Computed values

ZrRhAl5 (space group P4/mmm), -0.8% biaxial strain in the (100) plane by r²SCAN → DOS within ~0.2 eV of E_F 0.293 states/eV per atom, E_strained − E_unstrained 2.115 meV atom⁻¹, mean in-plane stress σ_∥ (positive = tensile) -2.413 GPa
AuCu3-type PuAl3, +1.5% biaxial strain in the (001) plane by r²SCAN → magnetic moment 0.00 μB/atom
Pb2HgSnSe2S2 (space group Pm) by PET-MAD-S 1.6 (machine-learned potential) → volume 27.4 Å³ per atom
SrAg2IrF8 (space group P2/m), on the lattice of BaAg2IrF8 by HSE → magnetic moment 0.08 μB/atom
Sc3HfCd4 (space group P4/mmm) by MACE-MPA-0 (machine-learned potential) → lowest q = 0 optical phonon frequency ν_opt (minus sign if imaginary) 58.12 cm-1
Mg4Pt3Zn (space group P4/mmm) by AM05 → DOS within ~0.2 eV of E_F 0.281 states/eV per atom
ScBi2SeS3Cl (space group Cm), +1.5% biaxial strain in the (001) plane by HSE → distance from Cl to its farthest first-shell neighbor 4.214 Å, strain along the (001) plane normal -0.963 %
Au3Al (space group Immm) by r²SCAN → volume 16.9 Å³ per atom
Ba2SnTiO6 (space group Fm-3m), on the lattice of Pb2SnTiO6 by r²SCAN → ⟨d_NN⟩ 2.143 Å, Ba-site bond length averaged over the 12 nearest neighbours 2.836 Å
CrIr3 (space group P6_3/mmc), +2.25% uniaxial strain along [0001] by DFT-LDA → magnetic moment 0.00 μB/atom
WMo4Ni (space group P3m1) by EAM (force field) → G_Hill 46.76 GPa, VRH-averaged elastic modulus E 124.7 GPa, C11 204.0 GPa, C12 92.74 GPa, C13 77.48 GPa, C33 221.6 GPa
In3GaAl3P7 (space group R3m), +2% biaxial strain in the (0001) plane by MACE-MPA-0 (machine-learned potential) → E_strained − E_unstrained 9.238 meV atom⁻¹, mean in-plane stress σ_∥ (positive = tensile) 3.112 GPa
Al2Te3 (space group I4_1md), +3.6% uniaxial strain along [110], other dimensions held by revPBE0 → computed lowest direct bandgap 3.344 eV; vs experiment: unstrained Al2Te3 (wurtzite, P63mc): optical gap = 2.2 eV (300 K)
ordered Mg0.75Hg0.25S (space group P-43m) by GGA-PBEsol (remark: doubtful) → harmonic mean of the directional hole effective masses 0.528 m_e
Sb4MnSe8 (space group R-3m), +2.4% biaxial strain in the (0001) plane by PBEsol+DMFT → max. long-lived d moment (PM state) 4.109 μB, largest instantaneous d-shell magnetic moment 4.194 μB
chalcopyrite CdSnAs2 (space group I-42d) by PET-OMat-S (machine-learned potential) → volume 29.6 Å³ per atom